NH2/H-terminated Si(100)-(2×1) (one of each per dimer, all NH2 on the same side of the dimer row), surface Si atom (bonded to 2 Si, and to O and Ru of the adsorbate; 2.4 Å below the adsorbate-free surface's top heavy atom) beside reacted RuO4 (split into ORu (on Si) and 3 × O (on Si)), adsorbed at a surface density of 0.85 × 10¹⁴ per cm² / r2SCAN+rVV10 (remark: other products may be lower) / d_min(Si–Si) 2.34 Å / max. Si-Si bond distance 2.53 Å / Si(surface)-O(adsorbate) bond distance 1.71 Å / Si(surface)-Ru(adsorbate) bond distance 2.45 Å